Calculated properties

Crystal	Symmetry	Method	Shear modulus (Hill average) [GPa]	Young's modulus (Hill average) [GPa]	Poisson's ratio (Hill average)	Longitudinal speed of sound in a polycrystal [km/s]	Transverse speed of sound in a polycrystal [km/s]	Elastic Debye temperature [K]
Co-Ag compound CoAg₃	#25	EAM (force field)	39.96	107.6	0.346	4.104	1.989	265.6